Computed values

[rev-vdW-DF2] tetragonal Pt₂SrB₂N (I4/mmm, #139), 5 GPa: density of states within about 0.2 eV of the Fermi level = 0.253 states/eV per atom
[r²SCAN+D3(BJ)] tetragonal BaN₂ (I4/mmm, #139): density of states within about 0.2 eV of the Fermi level = 0.561 states/eV per atom, mean Fermi velocity = 5.421 10⁵ m/s, Drude plasma energy (mean over directions) = 5.135 eV, Drude plasma energy (in the basal plane) = 4.335 eV, Drude plasma energy (along c) = 6.444 eV, resistivity times mean free path, ρλ (mean over directions) = 11.03 10⁻¹⁶ Ω m²
[SOGGA] cubic CoRuHfSc (F4̄3m, #216): density of states within about 0.2 eV of the Fermi level = 0.413 states/eV per atom, mean Fermi velocity = 3.925 10⁵ m/s
[WC] orthorhombic Bi₃Sn (Pmm2, #25): density of states within about 0.2 eV of the Fermi level = 0.610 states/eV per atom
[HSE06 hybrid DFT] tetragonal SnPbIn₂Rb₂ (P4mm, #99), [001], [110] shear strain component = +1.8% (remark: doubtful): density of states within about 0.2 eV of the Fermi level = 0.163 states/eV per atom
[DFT (PBEsol)] rhombohedral Ni₃CoLu₂ (R3̄m, #166): density of states within about 0.2 eV of the Fermi level = 0.997 states/eV per atom, spin polarisation near the Fermi level = -19.53 %, shear modulus (Hill average) = 60.58 GPa, Young's modulus (Hill average) = 160.1 GPa, elastic constant C11 = 234.8 GPa, elastic constant C12 = 109.6 GPa
[DFT (PBEsol)] NbIrCo2 (P4/mmm), +0.8% biaxial strain in the (110) plane: density of states within about 0.2 eV of the Fermi level = 0.808 states/eV per atom, mean Fermi velocity = 3.242 10⁵ m/s, Drude plasma energy (mean over directions) = 4.675 eV, resistivity times mean free path, ρλ (mean over directions) = 9.770 10⁻¹⁶ Ω m², energy relative to the unstrained cell = 2.868 meV/atom, mean in-plane stress, positive in tension = 4.502 GPa
[BEEF-vdW] hexagonal VSe (P6̄m2, #187): density of states within about 0.2 eV of the Fermi level = 0.956 states/eV per atom, mean Fermi velocity = 2.791 10⁵ m/s
[TM] hexagonal Co₃YB₂ (P6/mmm, #191): density of states within about 0.2 eV of the Fermi level = 0.545 states/eV per atom
[DFT (PBEsol)] monoclinic In₂Ag₃Au (Pm, #6): density of states within about 0.2 eV of the Fermi level = 0.250 states/eV per atom, shear modulus (Hill average) = 26.00 GPa, Young's modulus (Hill average) = 71.57 GPa, Drude plasma energy (mean over directions) = 6.614 eV, resistivity times mean free path, ρλ (mean over directions) = 12.84 10⁻¹⁶ Ω m², Poisson's ratio (Hill average) = 0.377
[MS-PBEl] Ga3AlN2P2 (P3m1), +1.5% uniaxial strain along [11-20], other dimensions held: density of states within about 0.2 eV of the Fermi level = 0.070 states/eV per atom
[vdW-DF3-opt2] monoclinic In₂NiAgAu₂ (C2, #5): density of states within about 0.2 eV of the Fermi level = 0.430 states/eV per atom
[DFT-LDA] trigonal Ga₂VTi₃N₂ (P3m1, #156): density of states within about 0.2 eV of the Fermi level = 0.522 states/eV per atom
[DFT-LDA] hexagonal AgF (P6₃/mmc, #194), +2.4% biaxial strain in (0001), no Poisson relaxation (remark: doubtful: it relaxed to a cell whose proportions differ from the given one's by over 8%): density of states within about 0.2 eV of the Fermi level = 0.339 states/eV per atom, mean Fermi velocity = 1.426 10⁵ m/s, energy relative to the unstrained cell = 6.588 meV/atom, mean in-plane stress, positive in tension = 3.972 GPa
[DFT (PBEsol)] cubic AlMn (Pm3̄m, #221): density of states within about 0.2 eV of the Fermi level = 1.053 states/eV per atom, mean Fermi velocity = 2.647 10⁵ m/s, spin polarisation near the Fermi level = -83.28 %, largest spin moment on one atom = 1.849 μB; vs observed: AlMn (τ, P4/mmm): ordered moment 1.94 μB (for Mn)
[DFT (PBEsol)] BaCaNi2Si2 (P4mm): density of states within about 0.2 eV of the Fermi level = 0.713 states/eV per atom, shear modulus (Hill average) = 21.42 GPa, Young's modulus (Hill average) = 51.22 GPa, elastic constant C11 = 103.1 GPa, elastic constant C12 = 2.88 GPa, elastic constant C13 = 20.22 GPa